With r2SCAN+rVV10//rev-vdW-DF2, we obtain for the reaction Zn(N(CH3)2)(C2H5)* → Zn(C2H5)* + N(CH3)2* on W(110) (remark: the same calculation in rev-vdW-DF2 missed its lab check; no saddle, as the path falls straight to the products; the top lies below the separated reactants or products) a forward barrier on the proposed reaction coordinate, measured from the adsorbed reactant of -0.01 eV and a maximum energy along the proposed reaction path, relative to the gas-phase reactant of -3.21 eV.

Calculations on Al(CH3)3* → Al(CH3)2* + CH3* on the Al/Co-terminated CoAl(110) surface with 14.3 preadsorbed Al atoms/nm² (0.91 nm² cell) with RPBE//rev-vdW-DF2 (remark: an adsorbed state may be short-lived; it may split as it lands; no saddle, as the path falls straight to the products; DFT didn't follow the whole path; the top lies below the separated reactants or products) yield a forward barrier on the proposed reaction coordinate, measured from the adsorbed reactant of -0.13 eV.

With RPBE//rev-vdW-DF2, we obtain for AlH(CH3)2Cl(ads) → AlH(CH3)2(ads) + Cl(ads) on Al3Sc(111) with mixed Al/Sc termination (remark: no saddle, as the path falls straight to the products) a forward barrier on the proposed reaction coordinate, measured from the adsorbed reactant of 0.27 eV.

Calculations on the reaction Al(CH3)2BrCl* → Al(CH3)2Br* + Cl* on Al-terminated γ-TiAl(110) with optB88-vdW//rev-vdW-DF2 (remark: the same calculation in rev-vdW-DF2 missed its lab check; no saddle, as the path falls straight to the products) yield a forward barrier on the proposed reaction coordinate, measured from the adsorbed reactant of 0.64 eV.